We ran hybrid DFT (HSE06) on the N_i–N_i pair in 2H-aluminium nitride (charge +1, spin 1/2, about C1 symmetry, nucleus: Al with 4 N at 1.87 to 1.88 Å, 2.76 Å from the atom with the most spin) and found that its aluminum-27 nuclear quadrupole coupling eQV_zz/h is 4.95 MHz, its EFG asymmetry parameter η is 0.72, its spin density integrated over the atom's Voronoi cell is 0.011 electrons, its s-projected spin magnetization within the atom's PAW sphere is 0.003 electrons, its p-orbital spin population in the atom's PAW sphere is 0.005 electrons and its d-orbital spin population in the atom's PAW sphere is 0.002 electrons.
When the Zr_Al–C_O pair in corundum (aluminum(III) oxide) (charge 0, spin 1/2, about C1 symmetry, nucleus: Al with 5 O at 1.87 to 2.05 Å and 1 C at 1.92 Å, 1.92 Å from the atom with the most spin) is calculated with hybrid DFT (HSE06), the aluminum-27 nuclear quadrupole coupling eQV_zz/h is -12.7 MHz, the EFG asymmetry parameter η is 0.22, the spin density integrated over the atom's Voronoi cell is 0.004 electrons, the s-projected spin magnetization within the atom's PAW sphere is -0.004 electrons, the p-orbital spin population in the atom's PAW sphere is -0.004 electrons and the d-orbital spin population in the atom's PAW sphere is 0.003 electrons.